Simulation summary

Within DD-r²SCAN + one-dimensional multiphonon theory with HSE06 coupling, the H_i–O_i pair in bixbyite In2O3 (#206) (spin-polarized, total moment 1 μB at charge state +2 and 0 μB at charge state +1, not the lowest-energy structure but a metastable one at charge state +1) (remark: the pair isn't bound at some charges; other routes probably dominate; such values missed their lab check badly, and real capture can be far faster) is found to have a direct MPE electron capture cross section at room temperature (initial charge +2) of 7e-16 cm².

A Si atom (in Cl3Si; bonded to 3 Cl, and to Si of the surface) of reacted SiCl4 (split into Cl3Si (on Si) and Cl (on Si)) on clean Si(111)(2×2), adatom–rest-atom model (adsorbed at a surface density of 0.65 × 10¹⁴ per cm²) was studied in r²SCAN ΔSCF on r²SCAN+rVV10 geometries (remark: not checked against measurements; the real surface's full reconstruction is left out; other products may be lower), where its Si 2p3/2 binding energy shift relative to Si bonded to 4 Cl in gas-phase SiCl4 equals -2.92 eV, its initial-state contribution to the silicon 2p3/2 chemical shift from silicon with 4 bonded chlorine neighbours in SiCl4 vapour equals -0.85 eV and its Si 2p3/2 BE shift due to final-state effects, referenced to Si with 4 bonded Cl neighbors in SiCl4 vapor equals -2.07 eV.

Within rev-vdW-DF2 on r²SCAN+rVV10 geometries, the reaction Ti-O + HF → Ti-F + H-O of one molecule with one Ti-O bond in amorphous SrTiO3 (at one 1.8 Å bond picked as typical, with the attacked Ti bonded to 4 O, and the leaving O to 1 Ti and 3 Sr at angles of 109°, 114° and 124° to the bond) (remark: the same calculation in r2SCAN+rVV10 missed its lab check on reaction energies; a learned potential made the glass; other bonds change too; the search is unsure in glasses with a metal; the molecule falls apart with no barrier; the attacked bond doesn't fully break) is found to have an energy of reaction from the separated gas molecule and glass, negative when energetically favored of -0.64 eV.

Within ωB97M-V/SMD//B3LYP-D4, the aqueous cleavage of the Si-N bond of SiF3-NHSiH3 (a cluster model of silicon nitride) by OH⁻ (4 further explicit waters, etchant at 1 mol/L, associative path) (remark: this method missed its lab check; the vibrations don't confirm a saddle) is found to have an electronic energy of the first transition structure (Si–O formation accompanied by H transfer) measured from the reactants at infinite separation of -32.5 kJ/mol.

Within binary-encounter-Bethe (BEB) theory on G0W0 levels//ωB97X-D3(BJ), gaseous MoCp2Br2 (name: dibromobis(cyclopentadienyl)molybdenum) (remark: not checked against measurements) is found to have a maximum total EI cross section of 40.1 Å² and an electron impact energy at maximum σ_ion of 65 eV.

Within HSE06 on r²SCAN geometries, a Zn atom (bonded to 4 O; to 5 O without the defect; 3.58 Å from the defect) at interstitial H (charge -1; as a hydroxyl; nearest metals Zn at 2.3 Å, In at 2.5 Å, Ga at 2.8 Å, In at 3.0 Å and Zn at 3.2 Å) in amorphous In-Ga-Zn oxide (In:Ga:Zn = 5:1:6) (remark: such values missed their lab check; a learned potential made the glass; it may ionize in a larger cell; metals trap two of the electrons, and in HSE06 such forms are almost never as stable as charge +1; includes a lasting rearrangement of the glass; the sign means little, as η is near 1) is found to have a ⁶⁷Zn quadrupole coupling constant (C_Q) of 20.2 MHz.

An I atom (in H2ISi; bonded to Si, and to Si of the surface) of reacted SiH2I2 (split into H2ISi (on N and Si) and I (on Si)) on bare β-Si3N4 (0001) surface (adsorbed at a surface density of 0.67 × 10¹⁴ per cm²) was studied in HSE06 ΔSCF on r²SCAN+rVV10 geometries (remark: not checked against measurements; the surface is metastable, as it has a lower form; other products may be lower), where its chemical shift ΔEb of the iodine 3d5/2 binding energy relative to iodine bonded to silicon in SiH2I2 vapour equals -0.06 eV.

The N_O–W_Hf pair in ordered Hf0.5Zr0.5O2 (#7) (polar orthorhombic phase, Hf and Zr in alternate (001) planes, charge 0, spin 1/2, on the O site with 2 Hf and 1 Zr at a mean 2.11 Å, about C1 symmetry, nucleus: Hf with 7 O at 2.02 to 2.31 Å, 3.77 Å from the atom with the most spin) was studied in DD-PBE0 on HSE06 geometries, where its atomic spin population (Voronoi partitioning) equals 0.004 electrons.

Within HISS, an N vacancy with added 2 H near the interface of pseudomorphic Al0.25Ga0.75N on GaN(0001) (1.6 Å from the Al0.25Ga0.75N/Ga-face GaN(0001) interface (interface 1), on the GaN side) (remark: one site in one model; the passivant doesn't stay bonded at the defect; its depth differs with its charge; the same calculation in HSE06 missed its lab check) is found to have an E(+3/+1) − EV, with EV of GaN of 1.42 eV.

Within DFT (LDA), the polar orthorhombic Pca21 phase of ZrO2 codoped with nitrogen on 3.12% and chlorine on 3.12% of the anion sites (Zr32O60N2Cl2 supercell, cell shape and volume relaxed to zero stress) (remark: not checked against measurements) is found to have an average ion-clamped dielectric constant ε∞ of 5.69.

zinc blende ZnO co-doped with 8.33% Na and 8.33% Ga on the cation sites (fully relaxed, single Zn40Na4Ga4O48 SQS) was studied in DFT (r2SCAN) (remark: the same calculation in HSE06 missed its lab check), where its calculated energy gap (counting any defect levels) equals 1.0 eV.

Within r²SCAN with HSE06 band edges, K_B in zinc-blende BP (remark: not converged with the cell's size; unreliable, as a larger cell changes the relaxation energy greatly) is found to have a dFC (electron capture, initial charge state +1) of 0.44 eV and a mean phonon energy of the q → q − 1 electron-capture transition with q = +1 of 29 meV.

Within ωB97X-D3(BJ), the gas-phase protonolysis TS for GeH4 + (CH3)3CNH2 → GeH3NHC(CH3)3 + H2 (singlet pathway) is found to have a magnitude of the imaginary wavenumber of 1320 cm-1, a r_Ge–H (extra reactant–reactant bond) of 2.11 Å, a Ge-H MBO (additional reactant–reactant bond) of 0.13 and a net Hirshfeld charge on the first reactant moiety of -0.17 e.

Within r²SCAN+rVV10 with HSE06 band edges, Cr_i in clausthalite (PbSe) (under the most favourable growth conditions for the dopant, Δμ_Cr = -0.17 eV relative to the elemental phase) (remark: a lower state may be missing; not checked against measurements) is found to have a formation energy in the +3 charge state with the Fermi level at the valence band maximum of 0.66 eV, a formation energy in the +2 charge state with the Fermi level at the valence band maximum of 0.58 eV, a formation energy in the +1 charge state with the Fermi level at the valence band maximum of 0.77 eV and a ΔHf (EF = E_VBM + Eg/2) of 1.13 eV.

Within r²SCAN on r²SCAN+rVV10 geometries, a surface O atom (bonded to 2 Hf, and to Ir of the adsorbate; 0.7 Å below the adsorbate-free surface's top heavy atom) beside the adsorbed product of the step O-H* + Ir(acac)3 → O-Ir(acac)2* + Hacac on OH-terminated m-HfO2(-111) (terminal OH: 2.3 nm⁻², bridging OH: 2.3 nm⁻²) (adsorbed at a surface density of 0.76 × 10¹⁴ per cm²) (remark: the product may have lower forms) is found to have a ground-state QTAIM charge of O of -1.17 e and a final-state Bader charge of O, including the core-hole charge of -0.73 e.

The Al_Ga–Ca_Ga pair in monoclinic Ga2O3 (charge 0, spin 1/2, on the Ga site with 6 O at a mean 2.00 Å and the Ga site with 6 O at a mean 2.00 Å, about C1 symmetry, nucleus: Al with 6 O at 1.88 to 1.96 Å, part of the defect, 1.96 Å from the atom with the most spin) was studied in r²SCAN on HSE06 geometries (remark: the isotropic part lacks core polarization), where its isotropic component of the aluminum-27 hyperfine interaction equals -15.5 MHz and its ²⁷Al dipolar hyperfine coupling b (A∥ = a_iso + 2b) equals 0.87 MHz.

Within DFT (r2SCAN), a Zn atom (bonded to 4 O; 3.88 Å from the defect) at interstitial H (charge -1; as a hydroxyl; nearest metals Zn at 2.6 Å, Zn at 2.7 Å, In at 2.7 Å, Ga at 3.0 Å and Zn at 3.2 Å) in amorphous In-Ga-Zn oxide (In:Ga:Zn = 2:1:2) (remark: such values missed their lab check; a learned potential made the glass; it may ionize in a larger cell; metals trap two of the electrons, and in HSE06 such forms are almost never as stable as charge +1; includes a lasting rearrangement of the glass) is found to have a ⁶⁷Zn quadrupole coupling constant (C_Q) of 34.9 MHz and a quadrupole asymmetry parameter η of 0.03.

A Ga atom (neighbours O at 1.87, 1.87, 1.89, 2.00 and 2.26 Å; nearest metal Ga at 3.09 Å; 4.48 Å from the defect) at an O vacancy with one H 2.3 Å away (charge 0; as H on metal; the missing O was bonded to 1 In and 2 Ga; the metals nearest to the vacant site are Ga at 1.7 Å, Ga at 2.0 Å, In at 2.2 Å, Zn at 3.1 Å and Ga at 3.2 Å) in In-Ga-Zn oxide (amorphous, 1:4:1 metal atomic ratio) was studied in LAK on r²SCAN geometries (remark: a learned potential made the glass; this form is never the stable one in HSE06), where its site-projected s spin magnetisation (PAW sphere) equals 0.004 electrons, its spin-up minus spin-down p occupancy of the atom's PAW sphere equals 0.002 electrons and its d contribution to the atomic spin moment inside the PAW sphere equals 0.001 electrons.

A C atom (bonded to 3 H and N) of intact adsorbed MeNH2 on clean C54 TiSi2(001) surface (adsorbed at a surface density of 0.64 × 10¹⁴ per cm²) was studied in PBEsol ΔSCF on r²SCAN+rVV10 geometries (remark: its lab check passed, but had no case like this; the thin slab distorts; the surface is metastable, as it has a lower form), where its EB(C 1s) (EF = 0, calibrated to one experimental line) equals 286.54 eV.

Within transition-state theory on r²SCAN+rVV10, a single Sn atom adsorbed on Ru(0001) with a monolayer of H in the fcc hollow sites (remark: this method missed its lab check on barriers) is found to have a surface-diffusion hop rate per path, lowest-barrier direction, 25 °C of 17 s⁻¹, a surface-diffusion hop rate per path, lowest-barrier direction, 100 °C of 3200 s⁻¹, a surface-diffusion hop rate per path, lowest-barrier direction, 250 °C of 1.2e+06 s⁻¹ and a surface-diffusion hop rate per path, lowest-barrier direction, 400 °C of 3.4e+07 s⁻¹.

Within DFT (PBEsol), N diffusion along the Σ17 (530)[001] symmetric tilt grain boundary in bcc Mo (remark: the same calculation in r2SCAN missed its lab check) is found to have an energy of N in the substitutional position above its ground-state configuration there of 1.21 eV and an excess energy of N on an interstitial site over the most favorable N configuration there of 0.00 eV.

Within transition-state theory on HSE06-D3(BJ)//r²SCAN+rVV10 with a CCSD(T) cluster correction, the etch step (*C)3CH + H(g) → (*C)2CH2 + *C• (H• breaking the C-C back bond) on H-saturated diamond(111) with every topmost C atom capped by one H (0.88 nm² slab model) (remark: this method missed its lab check on barriers; a lower path may exist; semilocal DFT tends to lower or remove radicals' barriers) is found to have a log₁₀[r(1 Torr, 25 °C)/s⁻¹] for reaction from the gas phase (r per free site) of -35.9, a log₁₀[r(1 Torr, 250 °C)/s⁻¹] for reaction from the gas phase (r per free site) of -18.4 and a log₁₀[r(1 Torr, 600 °C)/s⁻¹] for reaction from the gas phase (r per free site) of -9.1.

Pca2₁ ZrO2 with 6.25% La on cation sites, compensated by vacancies on 1.56% of O sites (biaxially strained (0%) (111) film, single Zr30La2O63 SQS, coherent polarization reversal through the tetragonal structure) was studied in DFT (LDA) (remark: not checked against measurements), where its ΔEsw (switching barrier) equals 42.4 meV per formula unit, its energy of the polarization-reversed state with respect to the starting state, for a fixed dopant arrangement equals 36.4 meV per formula unit and its Ps along c (ΔP/2) equals 46.4 μC cm⁻².

Within PBEsol on r²SCAN+rVV10 geometries, a free-standing (110) film of 10 cation layers cut from zinc blende (F-43m) GaN (hkl for a 4.5 × 4.5 × 4.5 Å cell, 2×2 in-plane cell, +6 H2O per face per 57 Å²) (remark: the same calculation in r2SCAN+rVV10 missed its lab check) is found to have a γ_surf (mean of both faces, relative to the crystal and free H2O at 0 K) of -1.0 J/m² and an adsorption energy per H2O relative to the bare film (negative if favorable) of -1.754 eV.

a 3-atom Mn cluster on bare MgO(100) (lowest heaped or upright form) was studied in r²SCAN+rVV10, where its d_min(Mn-Mn) in the cluster equals 2.54 Å, its minimum distance to surface O atoms equals 1.96 Å, its Bader net charge on the supported cluster (positive = electron-deficient) equals -0.05 e, its Hirshfeld-partitioned net spin moment on the supported cluster equals 3.0 μB and its cluster–substrate binding energy excluding the relaxation of the detached cluster (positive = bound) equals 2.44 eV.

Within B2GP-PLYP-D3(BJ)//ωB97X-D3(BJ), the gas-phase dissociative ionization e⁻ + P(OH)(OiPr)2 → P(OH)(OiPr)⁺ + OiPr + 2 e⁻ (remark: not checked against measurements) is found to have a 0 K thermochemical threshold energy of 10.47 eV.

Within LAK on r²SCAN geometries, an In atom (bonded to 6 O; 3.73 Å from the defect) at interstitial H (charge -1; as a hydroxyl; nearest metals Zn at 2.4 Å, In at 2.5 Å, Zn at 2.6 Å, In at 2.8 Å and In at 3.1 Å) in In-Zn-O in the amorphous phase (In:Zn at. ratio 2:1) (remark: such values missed their lab check, which had only other elements; a learned potential made the glass; metals trap two of the electrons, and in HSE06 such forms are almost never as stable as charge +1; includes a lasting rearrangement of the glass) is found to have a C_Q (e²qQ/h) of ¹¹⁵In of 106 MHz.

Within r²SCAN on HSE06 geometries, Bi on Ge's site next to P on Ge's site in diamond-cubic Ge (Fd-3m) (at the measured lattice, charge +1, spin 1/2, about Cs symmetry, nucleus: Ge with 3 Ge at 2.43 Å and 1 Bi at 2.70 Å, 4.48 Å from the atom with the most spin) (remark: this charge is never the stable one; rough, as it's sensitive to the k-mesh; the isotropic part lacks core polarization) is found to have a ⁷³Ge Fermi contact hyperfine interaction of -3.44 MHz and a ⁷³Ge dipolar hyperfine constant T (A∥ = a_iso + 2T) of -3.45 MHz.

Within r²SCAN+rVV10, AbbA BaaB AccA CaaC-stacked 4-layer GaSe (sites labeled bottom to top, uppercase for anions and lowercase for cations) (remark: not checked against measurements) is found to have a valence-band maximum (VBM) energy referenced to the upper vacuum level, at a fraction 0.07 of the path from Γ to K of -5.506 eV, a fraction of the VBM probability density in layer 1 from the bottom of 13 %, a fraction of the VBM probability density in layer 2 from the bottom of 35 %, a fraction of the VBM probability density in layer 3 from the bottom of 37 %, a fraction of the VBM probability density in layer 4 from the bottom of 14 % and an E_CBM at Γ w.r.t. the vacuum above the top surface of -3.789 eV.

A substrate-free layer, 1.22 nm thick, parallel to the (100) plane of PtAl (#198) (10 atomic layers, Al/Pt termination on both surfaces, each cut 0.92 Å above the next Al/Pt layer, ordered Cl adlayer on the top surface at 4.2 atoms/nm², T = 300 K, transport along the higher-conductance in-plane <100> direction) was studied in PBEsol + non-self-consistent spin-orbit coupling on rescaled r²SCAN geometries (remark: not checked against measurements), where its Sharvin conductance per width GSh/W at a Fermi-level offset of -0.2 eV equals 4.86 G₀/nm, its Sharvin conductance per width GSh/W at a Fermi-level offset of -0.1 eV equals 3.47 G₀/nm, its Sharvin conductance per width GSh/W at a Fermi-level offset of +0.1 eV equals 4.46 G₀/nm and its Sharvin conductance per width GSh/W at a Fermi-level offset of +0.2 eV equals 4.45 G₀/nm.

Within DFT (r2SCAN), an O atom (bonded to 2 Ga and 2 Zn; to 1 Ga and 3 Zn without the defect; 3.52 Å from the defect) at interstitial H (charge -1; as a hydroxyl; nearest metals Zn at 2.4 Å, Zn at 2.5 Å, Ga at 2.6 Å, Ga at 2.7 Å and Zn at 2.7 Å) in amorphous Ga-Zn oxide (Ga:Zn = 1:1) (remark: such values missed their lab check; a learned potential made the glass; metals trap two of the electrons; includes a lasting rearrangement of the glass) is found to have a C_Q (e²qQ/h) of ¹⁷O of -3.84 MHz and a quadrupole asymmetry parameter η of 0.47.

The band of the bend of OH bonded to two La (the highest in wavenumber of 3 such; one mode per cell) at the reacting site before the step O-H* + HfCl4 → O-HfCl3* + HCl on hydroxylated (0001) surface of hexagonal La2O3 with 10.0 OH groups per square nanometer (A_cell = 1.2 nm²) was studied in r²SCAN+rVV10 (remark: such values missed their lab check in r2SCAN+rVV10; one of several forms of this termination), where its harmonic vibrational wavenumber ν̃ equals 747 cm-1 and its harmonic wavenumber after deuteration (H → D) equals 540 cm-1.